{"formula": "Si3Ge (P-4m2) with Sb on 1.04% of the Si sites (3.8×10²⁰ cm⁻³)", "case": "ordered alloy, periodic array of neutral dopants, site beside 2 Si and 2 Ge, at the undoped r2SCAN lattice, site symmetry mm2, no spin-orbit coupling", "xc": "r²SCAN", "remark": "not checked against measurements; another form is close in energy, and other methods may prefer it", "E_c(0.33 of Γ→Z) − E_CBM in the undoped host [eV]": 0.189, "change upon doping in the energy offset from the CBM of the conduction valley at fractional position 0.33 on the path from Γ to Z [eV]": 0.002}
{"formula": "heavily Tl-doped Si3Ge (P-4m2) with 3.12% substitution on the Ge sublattice (3.8×10²⁰ cm⁻³)", "case": "ordered alloy, periodic array of neutral dopants, at the undoped r2SCAN lattice, no spin-orbit coupling", "xc": "LAK on r2SCAN geometries", "remark": "not checked against measurements", "E_c(0.33 of Γ→Z) − E_CBM in the undoped host [eV]": 0.156, "change upon doping in the energy offset from the CBM of the conduction valley at fractional position 0.33 on the path from Γ to Z [eV]": 0.008}